Calculated properties

Ca2Mg3Cu2 (#12) by DFT-r2SCAN → C46 1.1 GPa
La4Rh3Cu (#25) by DFT-r2SCAN → C11 104 GPa, C12 63.3 GPa, C13 53.0 GPa, C22 83.9 GPa, C23 68.7 GPa, C33 79.6 GPa